Calculated properties

Calculations on Sn substituting for Al at the (112)[1-10] symmetric tilt grain boundary in θ-CuAl2 (substituting for Al 0.9 Å from the boundary plane, one solute atom per 0.83 nm²) with DFT-r2SCAN (remark: not checked against measurements) yield an E_seg relative to a substitutional site in bulk CuAl2 (negative if bound) of 0.06 eV.